AlZrTe (Cmcm)
functional: PBE
net moment: 0.00 μB per atom

uranium hafnium nitride (UHfN<sub>2</sub>) (R-3m)
functional: r²SCAN
net moment: 0.53 μB per atom